At the PBEsol+D3(BJ) level, a two-dimensional (2D) nanosheet of GaS (space group R-3m, rhombohedral) (thickness 1 layer) (remark: doubtful: it includes the strain energy of another functional's geometry) shows a formation energy of -0.6 eV/atom.

At the PBEsol level, BaTaS3 (space group P6_3/mmc, hexagonal) shows a formation energy of -1.5 eV/atom.

At the PBEsol level, a two-dimensional (2D) nanosheet of AlB3N4 shows a formation energy of -0.9 eV/atom.

According to PET-MAD-S 1.6+D3(BJ) (machine-learned potential), Sb8Te3Se2S7 (space group Pm, monoclinic) has a formation energy of -0.3 eV/atom.

According to MS2, Ti2Ni2SiGe (space group Pmn21) (remark: doubtful: it includes the strain energy of another functional's geometry) has a formation energy of -0.7 eV/atom.

According to PET-OMat-S (machine-learned potential), NiRh2S4 (space group Fd-3m, cubic) has a formation energy of -0.5 eV/atom.

According to PBE+D3, SiGe3O8 (space group C2) (remark: doubtful: it includes the strain energy of another functional's geometry) has a formation energy of -1.9 eV/atom.

According to PBEsol, In4Se3S (space group P21) has a formation energy of -0.5 eV/atom.

At the PET-OMat-S (machine-learned potential) level, ordered Sn0.75Si0.25C (space group P-43m, cubic) shows a formation energy of 0.6 eV/atom.

At the LDA level, Au5Cd8 (space group I-43m) (remark: doubtful: it includes the strain energy of another functional's geometry) shows a formation energy of -0.1 eV/atom.

According to PBEsol, NdYTa2O8 (space group P2, monoclinic) has a formation energy of -3.3 eV/atom.

At the PET-OMAD-S (machine-learned potential) level, Hf3AsPS3 (space group P-6, hexagonal) shows a formation energy of -1.2 eV/atom.